Calculated properties

## La$_{4}$Pd$_{3}$Rh (space group No. 2), biaxial ε$_{∥}$ = -1%, (001) plane
MACE-MPA-0 (machine-learned potential) results
elastic strain energy: 1.119 meV atom⁻¹
avg. in-plane stress (+ = tension): -0.694 GPa